Relaxed structures from a DFT study of the gas-phase protolysis InF3 + HBr → InBrF2 + HF

They can include metastable forms and fragments. Learned potentials proposed many of the starting structures.

The products' complex (1 Br, 3 F, 1 H and 1 In atoms, singlet), relaxed in ωB97X-D3(BJ):
6
pbc="F F F"
In -0.058 0.614 0.327
F 0.791 -1.421 -0.353
F 1.245 1.865 -0.333
F -1.05 -0.227 -1.202
Br -0.968 0.461 2.537
H 0.04 -1.292 -0.975

The reactants' complex (1 Br, 3 F, 1 H and 1 In atoms, singlet), relaxed in ωB97X-D3(BJ):
6
pbc="F F F"
In 0.025 0.433 -0.701
F 0.487 1.377 0.947
F 1.454 -0.148 -1.864
F -1.758 0.662 -1.41
Br -0.277 -1.684 1.053
H 0.068 -0.641 1.974
